DFT results

WTa₄C₂N₃ in P3m1 by SevenNet-0 (machine-learned potential) -> bulk modulus 274 GPa
Si4GeSn3 in Cmm2 by hybrid DFT (HSE06) -> bulk modulus 69 GPa
OsTi₃ in Immm by MACE-MPA-0 (machine-learned potential) -> bulk modulus 169 GPa
Nb₂HfSi₂C₅ in R3m by PET-OMat-S (machine-learned potential) -> bulk modulus 177 GPa
Ba3Fe2S6 in I4/mmm by PET-OMat-S (machine-learned potential) (remark: not the ground state) -> bulk modulus 42 GPa
W₃Ta₂Mo in P4/mmm by EAM (force field) -> bulk modulus 256 GPa
In3AlAs3Sb in Pmm2 by PET-MAD-S 1.6 (machine-learned potential) -> bulk modulus 55 GPa
PtRhRuV in Pmmm by PET-OMAD-S (machine-learned potential) -> bulk modulus 276 GPa